formula; space group; case; functional; remark; result
BaO2; Fm-3m; -; DFT-HSE06; doubtful: it includes the strain energy of another functional's geometry; energy relative to the I4/mmm phase 1442 meV per atom
iron tetraboride; Immm; -; DFT-HSE06; -; D(E) averaged from about 0.2 eV below to about 0.2 eV above EF 0.117 states/eV per atom
GeSiN₂O; Cc; -; DFT-r2SCAN; -; θD from elastic constants 655.6 K
AgCuAl₂O₄ (silver copper aluminum oxide); P6̄m2; biaxially strained by +0.5% in the (0001) plane; DFT-PBEsol; -; calculated bandgap 1.13 eV
hafnium digermanide; Cmcm; biaxially strained by -1.5% in the (001) plane; DFT-r2SCAN; -; "first-shell Hf bond distance (max.) 3.074 angstrom; strain along the (001) plane normal 1.018 %"
Si4Ge3Sn; Pm; -; DFT-PBEsol; without LO-TO splitting; maximum zone-center phonon frequency (no LO-TO splitting) 469 1/cm
LaIrH6; R-3m; +2.4% biaxial strain in the (11-20) plane; MACE-MPA-0 (machine-learned potential); -; "energy difference ΔE with respect to the unstrained lattice 4.770 meV per atom; mean in-plane stress σ∥ (positive = tensile) 3.289 GPa"
ordered In₀.₅Ga₀.₅P; Cmmm; P = 6 GPa; DFT-PBEsol; doubtful; "average electronic part of the relative permittivity 9.812; n_avg (long-wavelength limit, mean over directions) 3.132"
La2ZnHfO6; R-3; on the lattice of La2ZnPtO6; RS-DDH; -; calculated bandgap 6.23 eV
Hf-Zr-V-Sn compound HfZr₃V₄Sn₄; Amm2; -; DFT-PBEsol; -; atomic volume 19.0 Å^3/atom
Mg-Pt compound Mg₂Pt; C2/c; -; DFT-HSE06; without LO-TO splitting; maximum zone-center phonon frequency (no LO-TO splitting) 372 1/cm
Nb-Pt compound Nb₂Pt; I4/mcm; -; PET-MAD-S 1.6 (machine-learned potential); -; bulk modulus 220 GPa
In-La-Pt compound InLaPt₄; F4̄3m; -; DFT-PBEsol; -; "D(E) averaged from about 0.2 eV below to about 0.2 eV above EF 0.474 states/eV per atom; directionally averaged bare plasma frequency 3.248 eV; ⟨ρλ⟩ (orientational average) 18.37 10⁻¹⁶ Ω m²"
Ti-Nb-Ru-Ag compound TiNbRu₃Ag; Amm2; -; DFT-PBEsol; -; calculated bandgap 0.00 eV
Ta-Mo-Ir-Pt compound TaMoIrPt; Pmmm; -; MACE-MPA-0 (machine-learned potential); -; "G_VRH 142.3 GPa; Young's modulus (Voigt–Reuss–Hill average) 367.5 GPa; νH 0.291; aggregate compressional wave velocity VP 5.233 km/s; isotropic aggregate VS 2.843 km/s; θD from elastic constants 377.5 K"
Nb-Ir-Pt compound Nb₂IrPt₅; I4/mmm; -2% [100] uniaxial strain; r²SCAN+SOC; -; atomic volume 15.4 Å^3/atom